monoclinic In3AlN2Sb2 (Pm) by HSE06 -> formation energy -0.1 eV/atom
In3GaP3As (Cm), on the lattice of In3GaP3Sb by PBEsol -> lowest optical phonon at the zone centre (negative if imaginary) 51.68 cm⁻¹
tetragonal CaMg2Cu2 (I4/mmm) by optB88-vdW -> lowest optical phonon at the zone centre (negative if imaginary) 120.3 cm⁻¹
tetragonal V2Sn (I4/mmm), -2% biaxial strain parallel to (100) by PBEsol (remark: without LO-TO splitting) -> highest zone-center phonon 277 cm-1